First-principles data

[HSE06] O–Si(IV)–O hopping pathway for germanium at the interface between Si(110) and SiO2 (structure B, around site no. 9, Si–O–Si bridges of 130° and 122°): site energy difference (final site minus initial site) = -2.65 eV
[HSE06 (VASP, on a learned potential's structure)] Si hopping along O-Si⁴⁺-O in amorphous SiO2, model B (around 19: Si-O-Si 127° and 144°): site energy difference (final site minus initial site) = -3.69 eV
[HSE06 (VASP, on relaxed structures, arrangements: 3)] Si⁴⁺–O–Si⁴⁺ diffusion path of gallium across site 47 (Si–O–Si = 167°) in a-SiO2 in the presence of an O vacancy: site energy difference (final site minus initial site) = -0.130 eV